DFT results

Task: estimate the transition-state theory on optB88-vdW//r2SCAN+rVV10 result for MoO2Cl2 adsorbed on a full inhibitor layer of HCOOH (bound by HCOOH + OH* → CHO2* + H2O; 4.1 per nm²) on amorphous SiO2 with 4.1 OH per 100 Å² of surface (supercell area 1.45 nm², p_gas = 10 Pa) (remark: not checked against measurements; one patch of a glass that a learned potential made; the slab has a lower form; with estimated vibrations).
Answer: common logarithm of the fraction of sites occupied by the intact molecule at equilibrium at 400 °C, disregarding reactions -6.0